Calculated properties

Compound & Symmetry & Functional & E$_f$ [eV per atom] \\
\hline
In$_4$Al$_2$PAs$_5$ & P3m1 & DFT-HSE06 & -0.43 \\